Computed values

Compound & Space group & Functional & Result \\
\hline
Ba3As2Sb & P-62m & DFT-PBEsol & elastic constant C44 19.14 GPa; Poisson's ratio (Hill average) 0.307; longitudinal speed of sound in a polycrystal 3.303 km/s; transverse speed of sound in a polycrystal 1.744 km/s; elastic Debye temperature 173.6 K \\
Mg5SSe4 & I-4 & DFT (r2SCAN) & elastic constant C44 27.05 GPa; highest zone-centre vibration of the computed cell 323.8 cm⁻¹; Poisson's ratio (Hill average) 0.342; longitudinal speed of sound in a polycrystal 4.992 km/s; transverse speed of sound in a polycrystal 2.445 km/s; elastic Debye temperature 277.6 K \\